transition-state theory on rev-vdW-DF2//r2SCAN+rVV10 gives the ligand transfer F* + AlF(CH3)2 → CH3* + AlF2(CH3), which hands CH3 to a top Si atom (originally bonded to 3 O and 1 F) on α-cristobalite SiO2(101) with 4.9 F per nm² (1.63 nm² cell) (remark: r2SCAN+rVV10 missed its lab check on barriers; a higher saddle may lie on the way) a log10 of the reaction rate per free site (s⁻¹) from the gas at 1 Torr and 150 °C of -5.8, a log10 of the reaction rate per free site (s⁻¹) from the gas at 1 Torr and 250 °C of -4.8, a log10 of the reaction rate per free site (s⁻¹) from the gas at 1 Torr and 350 °C of -4.1, a log10 of the rate constant (s⁻¹) from the adsorbed state at 150 °C of 1.0, a log10 of the rate constant (s⁻¹) from the adsorbed state at 250 °C of 2.9 and a log10 of the rate constant (s⁻¹) from the adsorbed state at 350 °C of 4.2.
transition-state theory on ωB97M-V//r2SCAN+rVV10 with a CCSD(T) cluster correction gives the ligand transfer F* + SOCl2 → Cl* + SOFCl, which hands Cl to a top Si atom (originally bonded to 3 N and 1 F) on β-Si3N4(0001) with 6.0 F and 6.0 NH per nm² (1.50 nm² cell) (remark: r2SCAN+rVV10 missed its lab check on barriers; a lower path may exist) a log10 of the reaction rate per free site (s⁻¹) from the gas at 1 Torr and 150 °C of -30.9, a log10 of the reaction rate per free site (s⁻¹) from the gas at 1 Torr and 250 °C of -24.8, a log10 of the reaction rate per free site (s⁻¹) from the gas at 1 Torr and 350 °C of -20.7, a log10 of the rate constant (s⁻¹) from the adsorbed state at 150 °C of -24.6, a log10 of the rate constant (s⁻¹) from the adsorbed state at 250 °C of -17.6 and a log10 of the rate constant (s⁻¹) from the adsorbed state at 350 °C of -12.9.